First-principles data

When Cu substituting for Mn in MnFe4 (space group R-3m) (1 in 7) is calculated with r²SCAN (remark: doubtful: the cell isn't fully relaxed), the D(E) averaged from about 0.4 eV below to about 0.4 eV above EF is 0.874 states/eV per atom, the spin polarization near the Fermi level is -45.35 %, the total spin magnetic moment of the cell is 93.84 μB and the largest local magnetic moment (spin contribution) is 3.227 μB.
When a Pb-on-Sn substitution (Pb_Sn) in Pd2CuSn (space group P4/mmm) (12.5% Pb) is calculated with TM, the D(E) averaged from about 0.4 eV below to about 0.4 eV above EF is 0.407 states/eV per atom.
We ran MS-PBEl on TaNi4Cu (space group F-43m) and found that its D(E) averaged from about 0.4 eV below to about 0.4 eV above EF is 0.698 states/eV per atom.
When neutral In on the Sr site (In_Sr) (site 1 of 2) in Sr3ScIn12 (space group P4/mmm) (32-atom cell) is calculated with mTASK, the D(E) averaged from about 0.4 eV below to about 0.4 eV above EF is 0.423 states/eV per atom.
When neutral interstitial Nb (Nb_i) in NaBaNb2O6 (space group Cmmm) (30-atom cell) is calculated with LDA, the D(E) averaged from about 0.4 eV below to about 0.4 eV above EF is 0.272 states/eV per atom.
When a neutral Au vacancy defect (v_Au) in PtAuBi2 (space group R-3m) (28-atom cell) is calculated with MS1, the D(E) averaged from about 0.4 eV below to about 0.4 eV above EF is 0.439 states/eV per atom.
When Cr2FePt9 (space group P4/mmm) is calculated with PBEsol, the D(E) averaged from about 0.4 eV below to about 0.4 eV above EF is 1.113 states/eV per atom, the spin polarization near the Fermi level is 26.69 % and the largest local magnetic moment (spin contribution) is 3.335 μB.
When a neutral Ru vacancy defect (v_Ru) (site 1 of 2) in Ti5Ru4Ga (space group P4/mmm) (40-atom cell) is calculated with r²SCAN+rVV10, the D(E) averaged from about 0.4 eV below to about 0.4 eV above EF is 0.486 states/eV per atom.
When HfZr3Se6Te2 (space group P3m1) is calculated with HSE12s, the D(E) averaged from about 0.4 eV below to about 0.4 eV above EF is 0.125 states/eV per atom.
We ran rev-vdW-DF2 on a Nb-on-Ti substitution (Nb_Ti) in TiNi2Te3 (space group P21/m) (1 in 4) and found that its D(E) averaged from about 0.4 eV below to about 0.4 eV above EF is 0.773 states/eV per atom.
We ran BEEF-vdW on neutral Ag on the In site (Ag_In) in Au8Ag3In2 (space group Cmmm) (26-atom cell) and found that its D(E) averaged from about 0.4 eV below to about 0.4 eV above EF is 0.305 states/eV per atom.
When ScU3Cu8Si8 (space group I4mm) is calculated with r²SCAN, the D(E) averaged from about 0.4 eV below to about 0.4 eV above EF is 0.589 states/eV per atom, the spin polarization near the Fermi level is 46.80 % and the largest local magnetic moment (spin contribution) is 2.230 μB.
When Cu substituting for Ti in TiS (space group P63/mmc) (1 in 18) is calculated with PBEsol, the D(E) averaged from about 0.4 eV below to about 0.4 eV above EF is 0.595 states/eV per atom.
We ran optB88-vdW on Co substituting for Pd (site 2 of 4) in Pd9AgSn2 (space group P4/mmm) (1 in 18) and found that its D(E) averaged from about 0.4 eV below to about 0.4 eV above EF is 0.804 states/eV per atom, its spin polarization near the Fermi level is -19.32 %, its total spin magnetic moment of the cell is 2.333 μB and its largest local magnetic moment (spin contribution) is 1.736 μB.
We ran r²SCAN+SOC on neutral interstitial Ca (Ca_i) in CaYPt4In2 (space group P-6m2) (32-atom cell) and found that its D(E) averaged from about 0.4 eV below to about 0.4 eV above EF is 0.421 states/eV per atom.
We ran HISS on TiIr2Cu (space group P4/mmm) and found that its D(E) averaged from about 0.4 eV below to about 0.4 eV above EF is 0.575 states/eV per atom.